With r²SCANh, we obtain for Tl3InSb2Te2Se4 (space group P-3m1) a net magnetic moment μ of 0.00 μ_B/atom.
With r²SCAN, we obtain for RuOs3Si4 (space group R3) a net magnetic moment μ of 0.00 μ_B/atom.
With r²SCAN, we obtain for FeCo2B (space group Pnma) a net magnetic moment μ of 1.39 μ_B/atom.
Calculations on Cu2Ti2GeO8 (space group C2/m) with r²SCAN+U yield a net magnetic moment μ of 0.00 μ_B/atom.
Calculations on Ca2LaInTe4 (space group Cmmm) with r²SCAN yield a net magnetic moment μ of 0.00 μ_B/atom.
Calculations on LiBO2 (space group R-3c) with r²SCAN yield a net magnetic moment μ of 0.00 μ_B/atom.
With r²SCAN, we obtain for Mn3Co8Si5 (space group Pm-3m) a net magnetic moment μ of 1.06 μ_B/atom.
Calculations on Gd2Hf2O7 (space group Fd-3m) with r²SCAN yield a net magnetic moment μ of 0.00 μ_B/atom.